Computed values

formula	space group	system	functional	result
NbAu4	I4/mmm	(101) surface, 5.7 Å film	PET-OMAD-S (machine-learned potential)	E_surf 1.44 J/m^2
MgSc2Pd3	P-3m1	(10-10) surface, 7.9 Å film	r²SCAN	N(E) within ~0.2 eV of EF 0.664 states/eV per atom